Simulation summary

With r2SCAN+rVV10, we obtain for C21H13CdNO4 (P-1) a hole mass mh at 18 degrees from [1−1−1] of 4.0 m0, a hole mass mh at 10 degrees from [111] of 7.4 m0 and a hole mass mh at 12 degrees from [01−1] of 35 m0.
Calculations on TiBr2F (Immm) with r2SCAN+U+rVV10 yield a mean Bader effective charge QB of Ti of 1.95 e, a mean Bader effective charge QB of Br of -0.59 e and a mean Bader effective charge QB of F of -0.76 e.
Calculations on Cu2CdSnSe2S2 (Fmm2) with DFT (r2SCAN) yield a shear modulus μ of 23.5 GPa, a tensile modulus of 63.1 GPa, a transverse contraction ratio of 0.34, a ρ of 5.28 g cm⁻³, an incompressibility K of 65.6 GPa and an AU of 0.96.
With DFT (r2SCAN), we obtain for YRhCu4 (Cmmm) an Y 4d orbital occupancy per atom of 2.1, a mean energy of the filled yttrium 4d states measured from the Fermi level of -2.90 eV, a Rh 4d orbital occupancy per atom of 8.6, a mean energy of the filled rhodium 4d states measured from the Fermi level of -2.28 eV, a Cu 3d orbital occupancy per atom of 9.7 and a mean energy of the filled copper 3d states measured from the Fermi level of -3.20 eV.
With r2SCAN shifted to the HSE06 gap + spin-orbit coupling, we obtain for BiPO4 (P2_1/m) a n(589 nm) at 33° from the a axis of 1.97, a refractive index n along [010] at λ = 589 nm of 1.99 and a refractive index at 39° from [001] at a wavelength of 589 nm of 2.07.
Calculations on KTlCu2Cl4 (I222) with r2SCAN+rVV10 shifted to the HSE06 gap yield an optical absorption edge at 1 μm⁻¹ (direct transitions only) of 4.18 eV, a calculated absorption threshold measured from the band-gap energy of 0.25 eV, an optical absorption edge at 10 μm⁻¹ (direct transitions only) of 4.24 eV, a direct optical absorption coefficient α at λ = 589 nm of 0.00 per μm and a theoretical maximum power conversion efficiency of a 0.5 μm thick solar cell from direct absorption of 0.0 %.
With r2SCAN + spin-orbit coupling, we obtain for RhZr6Br15 (Im-3m) a SOC-induced spin-splitting parameter α (conduction band) of 0.00 eV Å.
With r2SCAN shifted to the HSE06 gap, we obtain for Ca2ScAlSe5 (Cmc2_1) an a-axis refractive index at 589 nm of 2.68, a refractive index n along [010] at λ = 589 nm of 2.63 and an index of refraction for c-polarized light (589 nm) of 2.65.
With DFT (r2SCAN), we obtain for NdP5 (P2_1/m) a K/μ of 1.70, a longitudinal sound velocity vL of 5.52 km s⁻¹, a transverse elastic wave velocity vt of 3.17 km s⁻¹, a mean sound velocity vm of 3.52 km s⁻¹, a ΘD of 376 K and a glass limit of κ_lat of 0.85 W/m-K.
With DFT (r2SCAN), we obtain for Y3RhGe3 (C2/m) a 44 component of the elastic stiffness tensor in Voigt notation of 70.1 GPa, a 55 component of the elastic stiffness tensor in Voigt notation of 46.0 GPa, a 66 component of the elastic stiffness tensor in Voigt notation of 68.0 GPa, a 15 component of the elastic stiffness tensor in Voigt notation of -6.1 GPa, a 25 component of the elastic stiffness tensor in Voigt notation of 1.7 GPa and a 35 component of the elastic stiffness tensor in Voigt notation of 1.2 GPa.
Calculations on Mg2Co6C (Fm-3m) with DFT (r2SCAN) yield a plasma energy ħω_p of 3.34 eV, a Fermi velocity vF (rms) of 2.95 ×10⁵ m/s, an electrical resistivity times electron MFP of 14.4 ×10⁻¹⁶ Ω m² and a spin polarisation of the current of 36 %.
With r2SCAN+rVV10, we obtain for Rb3PaU2Te6 (C2/m) an average volume of rubidium atoms by Bader partitioning of 29.6 Å^3, an average volume of protactinium atoms by Bader partitioning of 24.5 Å^3, an average volume of uranium atoms by Bader partitioning of 24.9 Å^3 and an average volume of tellurium atoms by Bader partitioning of 48.7 Å^3.